First-principles data

- BiSbP₂S₂ in P1: HSE06+D3 (remark: doubtful: the cell and its end members may not have kept one structure) energy of mixing from SbPS and BiPS in the P1 structure -5.643 meV/atom
- BiSb3P4S4 in P1: vdW-DF-cx (remark: doubtful: it includes the strain energy of another functional's geometry) energy of mixing from SbPS and BiPS in the P1 structure 5.626 meV/atom